LaTaO4 (Cmc21) was studied in HSE06, where its ΔE$_{f}$ equals -3.35 eV per atom.